[GGA-PBEsol] monoclinic Nb3O8Ti in P2/m: density of states within about 0.4 eV of the Fermi energy = 0.476 states/eV per atom
[GGA-PBEsol] Nb3WO8 in Cmmm, +1% biaxial strain in the (010) plane: density of states within about 0.4 eV of the Fermi energy = 0.461 states/eV per atom, strain energy E_s = 4.054 meV atom⁻¹, average in-plane stress (σ_xx + σ_yy)/2 (tensile > 0) = 6.150 GPa
[optB88-vdW] trigonal C5GeSi4Sn2 in P3m1: density of states within about 0.4 eV of the Fermi energy = 0.117 states/eV per atom
[r²SCAN] stannite-type CFTSe, +1.5% (001) biaxial strain: density of states within about 0.4 eV of the Fermi energy = 0.256 states/eV per atom, maximum spin magnetic moment on a single atom = 3.191 Bohr magnetons
[PBE+D3] RbC8 in Fddd, -1.5% uniaxial strain along [010] (remark: doubtful): density of states within about 0.4 eV of the Fermi energy = 0.182 states/eV per atom
[rev-vdW-DF2] Ta5NbN6 in Pmm2: density of states within about 0.4 eV of the Fermi energy = 0.071 states/eV per atom
[r²SCAN] rhombohedral C5Hf8 in R-3m, same cell size and shape as Ti8C5 (remark: doubtful: the average over energy may be far from the value at the Fermi level itself, and can even change the other way): density of states within about 0.4 eV of the Fermi energy = 0.323 states/eV per atom
[GGA-PBEsol] monoclinic CoNi2RuSi8 in P2/m: density of states within about 0.4 eV of the Fermi energy = 0.251 states/eV per atom
[rev-vdW-DF2] NbTa2C3 in P-3m1: density of states within about 0.4 eV of the Fermi energy = 0.328 states/eV per atom
[RPBE] trigonal Mn5PbSeTe5 in P3m1 (remark: doubtful): density of states within about 0.4 eV of the Fermi energy = 0.276 states/eV per atom, spin polarisation in the vicinity of the Fermi level = -26.45 %
[GGA-PBEsol] orthorhombic Hf2NbO8Zr in Pmm2, -0.75% (001) biaxial strain (remark: doubtful): density of states within about 0.4 eV of the Fermi energy = 0.261 states/eV per atom
[GGA-PBEsol] monoclinic CuInO in P2/c, uniaxial [100] strain of +1.5%: density of states within about 0.4 eV of the Fermi energy = 0.242 states/eV per atom, strain energy E_s = 0.177 meV atom⁻¹